N$_{2}$H$_{4}$* → 2 NH$_{2}$* on O-precovered Mo(110) (10.7 O/nm²), 1.12 nm² cell
functional: optB88-vdW//rev-vdW-DF2
remark: not checked against measurements; the layer has a lower arrangement that the search missed
ΔE_r (each adsorbed species calculated separately): -2.28 eV